Formula	Case	Theory	Remark	⁷⁵As NQCC [MHz]	Voronoi spin population of the atom [electrons]
cubic GaAs	hydrogen-vacancy pair (H_i–V_Ga), charge 0, spin 1, about Cs symmetry, nucleus: As with 4 Ga at 2.45 to 2.48 Å, 4.08 Å from the atom with the most spin, mean of 2 alike	DD-PBE0 on HSE06 geometries	the ground state is unsure	12.8	0.044